With r2SCAN+rVV10, we obtain for C13H12BF2N3 [P-1] an E_form of -0.3 eV atom⁻¹.
With r2SCAN, we obtain for Ga4CuFeMg2 [Amm2] an E_form of -0.1 eV atom⁻¹.
With r2SCAN+rVV10, we obtain for K2NpCl6 [C2/m] an E_form of -2.3 eV atom⁻¹.
Calculations on Ni2PdPt3 [P4/mmm] with r2SCAN yield an E_form of -0.1 eV atom⁻¹.
With r2SCAN+rVV10, we obtain for AgInAlSe4 [I-4] an E_form of -0.5 eV atom⁻¹.
Calculations on ScCsPo2 [P63/mmc] with r2SCAN+rVV10 yield an E_form of -1.2 eV atom⁻¹.
Calculations on Bi2RhSc6 [P-62m] with r2SCAN yield an E_form of -0.7 eV atom⁻¹.
Calculations on IrCoV6 [Pm-3] with r2SCAN yield an E_form of -0.3 eV atom⁻¹.
Calculations on CuNi3 [R-3m] with r2SCAN yield an E_form of 0.1 eV atom⁻¹.
Calculations on SnZnCa [P63mc] with r2SCAN yield an E_form of -0.6 eV atom⁻¹.
Calculations on C4H10N12O8 [C2/c] with r2SCAN+rVV10 yield an E_form of -0.1 eV atom⁻¹.
Calculations on Pd4MoNb [Pmmm] with r2SCAN yield an E_form of -0.3 eV atom⁻¹.